Calculated properties

* amorphous SiO2 (4.1 F nm⁻²), ligand transfer F* + Hacac → acac* + HF, which hands acac to a top Si atom (originally bonded to 3 O and 1 F), 1.45 nm² slab cell: HSE06-D3(BJ)//r2SCAN+rVV10 (remark: r2SCAN+rVV10 missed its lab check on barriers; a higher saddle may lie on the way; one patch of a glass that a learned potential made) activation barrier (from the adsorbed state) 1.17 eV, transition-state energy (relative to the separated reactants) 0.49 eV, reverse barrier (from the adsorbed products) 0.23 eV, overall barrier (largest rise from any state to a later one, desorption included) 1.17 eV
* the reaction Mo(PF3)6(g) + 2 SiH3N(CH3)2(g) → MoSi2(s) + 2 HN(CH3)2(g) + 6 PF3(g) + 2 H2(g): ωB97M(2) with measured sublimation enthalpies and rev-vdW-DF2's formation energy of the solid (remark: the same calculation in ωB97M-V missed its lab check) reaction enthalpy at 298 K 1.90 eV
* dissociation of H from adsorbed SiH2OC(CH3)(CHC(CH3)(O)), leaving SiHOC(CH3)(CHC(CH3)(O))* with H* also adsorbed, at Mo(110): harmonic transition-state theory on optB88-vdW//rev-vdW-DF2 (remark: the same calculation in rev-vdW-DF2 missed its lab check on barriers) log10 of the forward rate constant in s⁻¹ (200 °C) 12.3, log10 of the forward rate constant in s⁻¹ (300 °C) 12.5, log10 of the forward rate constant in s⁻¹ (400 °C) 12.6, log10 of the backward rate constant in s⁻¹ (300 °C, per site at unit coverages) 10.1
* HfZrO4 in Pc, Co diffusing interstitially, an ordered alloy, path: the lowest for long-range travel along one line, charge +3: r2SCAN (remark: a change of spin could lower the barrier; a rival form or path lies close; the supercell may bias an open shell's anisotropy; not checked against measurements) slope of the migration barrier with tensile biaxial strain in the (001) plane -20 meV/%, slope of the migration barrier with tensile strain under uniaxial stress along [100] -4 meV/%
* NF3/Si(100)-p(2×2), clean surface with buckled dimers, coverage 0.85 per nm², reacted: split into N (on Si) and 3 × F (on Si), 3 F-N bonds opened: RPBE-D3//r2SCAN+rVV10 (remark: the same calculation in r2SCAN+rVV10 missed its lab check; other products may be lower) reactive adsorption energy from the gas (negative if exothermic) -11.88 eV
* hydroxylated (0001) surface of α-Al2O3 with a bridging OH density of 15.3 nm⁻², reaction O-H* + TiCl4 → O-TiCl3* + HCl (first ligand exchange), in-plane supercell area 1.37 nm²: r2SCAN+rVV10 zero-point correction to the activation barrier (from an intermediate) -0.10 eV, zero-point correction to the transition-state energy (relative to the separated reactants) -0.13 eV, zero-point correction to the adsorption energy before reaction -0.03 eV, zero-point correction to the reaction energy (from the separated reactants to the separated products) -0.14 eV
* low-density a-InGaZnO4 model with ρ = 5.24 g·cm⁻³, pristine structure: r2SCAN (remark: such values missed their lab check; a learned potential made the glass) mean size of the quadrupole coupling C_Q of ⁶⁷Zn (highest of 8 quenched samples) 29.5 MHz, scatter (1σ) of the mean size of the quadrupole coupling C_Q of ⁶⁷Zn (over 8 quenched samples) 2.2 MHz, mean size of the quadrupole coupling C_Q of ⁷¹Ga (mean over 8 quenched samples) 15.9 MHz, mean size of the quadrupole coupling C_Q of ⁷¹Ga (lowest of 8 quenched samples) 13.9 MHz, mean size of the quadrupole coupling C_Q of ⁷¹Ga (highest of 8 quenched samples) 17.5 MHz, scatter (1σ) of the mean size of the quadrupole coupling C_Q of ⁷¹Ga (over 8 quenched samples) 1.1 MHz
* gaseous IrCl2, name: iridium dichloride: ωB97M-V//ωB97X-D3(BJ) ground-state spin multiplicity 4
* Ga-Zn-O in the amorphous phase (Ga:Zn at. ratio 1:1), O atom (neighbours Ga at 1.82 Å (which has 3 O), Ga at 1.88 Å (4 O), Zn at 2.04 Å (4 O); 3.07 Å from the defect) at an O vacancy (charge +1; the missing O was bonded to 2 Ga and 1 Zn; nearest metals Ga at 1.9 Å, Zn at 2.2 Å, Ga at 2.9 Å, Ga at 3.0 Å and Ga at 3.6 Å): HSE06 on r2SCAN geometries (remark: a learned potential made the glass; this form is never the stable one in HSE06) net s spin on the atom (in its PAW sphere) 0.006 electrons, net p spin on the atom (in its PAW sphere) 0.077 electrons
* I⁻ formation from gas-phase TaI4⁻ by neutral loss of TaI3: ωB97M-V//ωB97X-D3(BJ) (remark: not checked against measurements; a ground state's spin is unsure) dissociation energy at 0 K 2.66 eV
* BN in F-43m, (111) coherent twin boundary, twin of rotation type, equibiaxial in-plane tensile strain of 2%: r2SCAN (remark: not checked against measurements) fault energy 121 mJ/m²
* Rh (111), bare, butanethiol adsorbed, in-plane cell area 0.99 nm²: RPBE//r2SCAN+rVV10 (remark: not checked against measurements; its electronic state is in doubt; r2SCAN+rVV10's magnetism here may be an artefact) molecular adsorption energy (negative if bound) -0.32 eV
* singly charged C7H5N2 anion in the aqueous phase, singlet; ligand, in any protonation state: benzimidazole: B3LYP-D4/C-PCM with no outer waters zero-point energy 276.9 kJ/mol
* In-Ga-O in the amorphous phase (In:Ga at. ratio 1:1), O atom (bonded to 1 In and 2 Ga at 1.81 to 2.24 Å), defect-free, melt-quenched sample 2: r2SCAN (remark: such values missed their lab check; a learned potential made the glass) quadrupole coupling C_Q of ¹⁷O 4.96 MHz, field-gradient asymmetry η 0.88
* monoclinic ZrO2 in P21/c, vacancy of O next to interstitial H, in its lowest form at each charge: HSE06 (remark: not checked against measurements) lowest principal value of the elastic dipole (positive if it expands the crystal) (charge -1, Fermi level at the valence band top) -5.6 eV, middle principal value of the elastic dipole (positive if it expands the crystal) (charge -1, Fermi level at the valence band top) -0.7 eV, highest principal value of the elastic dipole (positive if it expands the crystal) (charge -1, Fermi level at the valence band top) 6.9 eV
* bare Ru(0001), reaction Cu(acac)2 → Cu(acac)* + acac* (dissociative adsorption), 1.01 nm² cell: r2SCAN+rVV10 (remark: crowded by its periodic images; the saddle covers only a later part of the step; the saddle covers only part of the step) zero-point correction to the activation barrier (from the start of the path) -0.01 eV, zero-point correction to the transition-state energy (relative to the separated reactants) -0.07 eV